Calculated properties

| Formula | Symmetry | Functional | Remark | ΔEf [eV per atom] |
|---|---|---|---|---|
| Cd2Zn2SeTe3 | Cm | r2SCAN | - | -0.60 |
| Al1 Br4 Hg2 In1 | Cm | PBEsol | - | -0.78 |
| As2 Mg1 Sr2 | Cmc21 | r2SCAN | - | -1.28 |
| Hf1 Ir2 Zn1 | P4/mmm | PBEsol | - | -0.69 |
| Br5 Cs1 Rb3 Tl1 | P1 | MACE-MPA-0 (machine-learned potential) | - | -1.72 |
| Pt1 S7 Se1 Sn3 | R3m | PBEsol | - | -0.44 |
| Se3 Te1 Ti1 Zr1 | P3m1 | LDA+SOC | doubtful: it includes the strain energy of another functional's geometry | -1.12 |
| Mg3 S1 Te4 Zn2 | Cm | vdW-DF3-opt1 | doubtful: it includes the strain energy of another functional's geometry | -0.79 |
| K2 Na1 Sc3 Se6 | Cm | r2SCAN | - | -1.85 |
| RuPd5GeSi2 | Amm2 | PBEsol | - | -0.56 |
| As1 Ba1 Mn1 Ni1 Sb1 | C2221 | vdW-DF-cx | doubtful: it includes the strain energy of another functional's geometry | -0.53 |
| Pt1 Sn1 Te6 Ti1 | P3m1 | r²SCAN+D3(BJ) | - | -0.45 |